NEt3 adsorbed on bare TiN(100), coverage 0.86 per nm², intact by r²SCAN+rVV10 => shortest N_ads–Ti_surf bond distance 2.61 angstrom, largest Δd(C-N) on adsorption 0.023 angstrom, largest Δd(C-H) on adsorption -0.014 angstrom
SiH2(NMe2)2 adsorbed on hydroxylated anatase TiO2(001), with 4.7 terminal OH per nm², undissociated, 0.78 molecules/nm² by r²SCAN+rVV10 (remark: the real surface's reconstruction is left out) => shortest N_ads–Ti_surf bond distance 2.15 angstrom, shortest Si_ads–O_surf bond distance 1.72 angstrom, largest Δd(Si-N) on adsorption 0.199 angstrom, largest Δd(C-N) on adsorption 0.029 angstrom, largest Δd(Si-H) on adsorption -0.012 angstrom
clean (0001) surface of titanium with adsorbed N,N-dimethyltrimethylsilylamine, undissociated, 0.84 molecules/nm² by r²SCAN+rVV10 (remark: the slab's magnetism is unchecked; the slab's magnetism is probably much exaggerated; at best metastable, as a reacted form is lower in r2SCAN+rVV10) => shortest N_ads–Ti_surf bond distance 2.41 angstrom, largest Δd(Si-N) on adsorption 0.080 angstrom, largest Δd(C-N) on adsorption 0.035 angstrom, largest Δd(C-H) on adsorption 0.011 angstrom